Computed values

compound	symmetry	system	functional	result
(100) VCr5 surface	Cmmm, orthorhombic	12.0 Å film	r2SCAN+rVV10	work function 4.93 eV
(110) InAlAsSb surface	Pmn21, orthorhombic	11.2 Å film	N12-SX	computed smallest direct gap 1.691 eV